Calculated properties

We ran r²SCAN+rVV10 with HSE06 band edges on the tellurium vacancy (V(Te)) in tetragonal HgCd3Te4 [I-42m] (at the chemical potential limit most favorable to the defect) (remark: further charges may be stable) and found that its formation energy ΔE_f with the Fermi level at the center of the bandgap is 1.77 eV.
When rhombohedral La6SCl8 [R-3] is calculated with r²SCAN+rVV10, the exfoliation energy is 14.2 meV Å⁻², the energy cost per atom of exfoliating a layer is 42 meV atom⁻¹, the density of states D(E_F) of the free-standing layer is 0.48 per eV per atom, the work function of the layer is 3.83 eV and the layer thickness z_max − z_min from atomic coordinates is 6.61 Å.